- sellaite (MgF2), substitutional yttrium on the magnesium site: DFT-r2SCAN distance from the Y atom to its nearest neighbour, F (charge +1) 2.14 Å, displacement of the Y atom from the lattice site (charge +1) 0.01 Å